Task: estimate the r²SCAN result for orthorhombic ZrPdZn₂ [Pmmn].
Answer: ρλ along the worst axis 30.0 ×10⁻¹⁶ Ω m²

Task: estimate the r²SCAN result for monoclinic Y₄Pt₅Cu [C2/m].
Answer: ρλ along the worst axis 31.1 ×10⁻¹⁶ Ω m²

Task: estimate the r²SCAN result for trigonal CaYRh₂As₂ [P-3m1].
Answer: ρλ along the worst axis 30.4 ×10⁻¹⁶ Ω m²

Q: What does r²SCAN give for monoclinic NbMo₅ [C2/m]?
A: The ρλ along the worst axis is 7.61 ×10⁻¹⁶ Ω m².

Q: What does r²SCAN give for rhombohedral LaMg₂CuAu₄ [R-3m]?
A: The ρλ along the worst axis is 23.4 ×10⁻¹⁶ Ω m².

Q: What does r²SCAN give for RhPt6Sn [P4/mmm]?
A: The ρλ along the worst axis is 18.8 ×10⁻¹⁶ Ω m².

Q: What does r²SCAN give for orthorhombic LaPd₆Au₅ [Immm]?
A: The ρλ along the worst axis is 28.4 ×10⁻¹⁶ Ω m².

Task: estimate the r²SCAN result for Pd3Cd [I4/mmm].
Answer: ρλ along the worst axis 16.5 ×10⁻¹⁶ Ω m²